Q: What does r2SCAN+rVV10 give for a top Al atom (originally bonded to 3 F and 3 O) carrying 1 OH (the surface has 1 F fewer) on fluorine-passivated α-Al₂O₃(0001) with 10.2 fluorine atoms per nm² (in a rebuilt form of the surface, 1.37 nm² cell) (remark: the surface has many rebuilt forms, and lower ones may exist)?
A: The QTAIM charge of the Al atom is 2.62 e, the total Bader charge on the ligands is -0.84 e, the outward relaxation of the Al atom is 0.02 Å, the shortest Al–surface bond length is 1.74 Å and the remaining back-bond count of the Al atom to the surface is 5.

Task: estimate the PBEsol on HSE06 geometries result for N_As-Ga_As in GaAs (charge 0, spin 1, about Cs symmetry, nucleus: Ga with 4 Ga at 2.44 to 2.59 Å, part of the defect and with the most spin) (remark: the ground state is unsure).
Answer: atomic spin population (Voronoi partitioning) 0.424 electrons

Task: estimate the rev-vdW-DF2 result for cyclo[C(CHCH₃)CH(O)CHCHCH]* + * → cyclo[C(CHCH₂)CH(O)CHCHCH]* + H* over Rh(100) (remark: not checked against measurements).
Answer: energy of reaction with all species adsorbed separately -0.35 eV

Q: What does rev-vdW-DF2 with HSE06 band edges give for Ir_In in InSb (with the pure elements as reservoirs) (remark: an unsure finite-size correction; not checked against measurements)?
A: The formation energy for E_F in the middle of the band gap is 1.54 eV and the most stable charge state with the Fermi level at midgap is 1 e.

Q: What does r2SCAN ΔSCF give for the O atom (of those within 4 Å) whose 1s level changes most at an O vacancy (charge 0) in amorphous InGaO_x (In/Ga = 1/5) (remark: not checked against measurements; a learned potential made the glass; some sites include a lasting rearrangement of the glass)?
A: The mean core-level binding-energy shift ΔE_B of O 1s (11 sites bonded to 1 In and 2 Ga, zero at the O average of the defect-free film) is -0.22 eV.

Q: What does HSE06 on r2SCAN+rVV10 geometries give for wurtzite GaN with 33.3% Lu on the cation sublattice ((0001) film at -2% biaxial strain, one quasi-random Ga32Lu16N48 cell, lowest unconstrained path found for polarization reversal in 48 formula units)?
A: The theoretical band gap (at the transition state) is 3.08 eV.

Task: estimate the PBEsol ΔSCF on r2SCAN+rVV10 geometries result for a Si atom (in SiH2; bonded to 2 H, and to N of the surface) of the adsorbed product of the step SiH3* → SiH2* + H* (earlier: SiH3(NiPr2) dissociates at its bond to NiPr2) on TiN(100) (clean surface) (coverage 0.86 per nm²) (remark: not checked against measurements; the product may have lower forms).
Answer: ΔBE(Si 2p3/2) vs. Si bonded to 3 H and N in SiH₃(NiPr₂)(g) (adsorbate-free surface work function added) -2.95 eV

Task: estimate the HSE result for Y on Sn's site in rutile SnO2 (P42/mnm) (charge +1, spin 1, about C2v symmetry, nucleus: Sn with 6 O at 2.06 to 2.07 Å, 3.7 Å from the atom with the most spin, mean of 2 alike).
Answer: atomic spin population (Voronoi partitioning) 0.000 electrons